Computed values

r²SCAN predicts that the Al<sub>12</sub>FeMn (111) surface [Amm2] (remark: on the first side of (111), N next to Al, H to Mn) has a DFT-r2SCAN reaction barrier for NH<sub>3</sub> dissociation from the adsorbed molecular precursor of 0.93 eV, an E<sub>ads</sub>(dissociated NH<sub>3</sub>, adjacent fragments, r2SCAN) of -1.68 eV and a r2SCAN saddle-point energy for NH<sub>3</sub> dissociation of -0.114 eV. r²SCAN gives the Al<sub>3</sub>Ho<sub>2</sub> (010) surface [Fdd2] a surface energy γ of 1.41 J m-2. r²SCAN gives Ni<sub>2</sub>Co<sub>2</sub>MgY [Imm2] a density of 6.74 g/cc, an energy above the convex hull of competing phases of 29 meV/atom, a cohesive energy of 4.29 eV per atom and a DOS(E<sub>F</sub>) of 0.43 per eV per atom. r²SCAN predicts that the SrGeB<sub>2</sub>O<sub>6</sub> (10-14) surface [R-3] has an ionization potential (IP) of 6.58 eV.